compound, symmetry, theory, shear modulus (Hill average) [GPa], Young's modulus (Hill average) [GPa], elastic constant C11 [GPa], elastic constant C12 [GPa], elastic constant C13 [GPa], elastic constant C33 [GPa]
VZrB₂, #123, SevenNet-l3i5 (machine-learned potential), 104.3, 257.2, 320.7, 185.3, 3.48, 423.5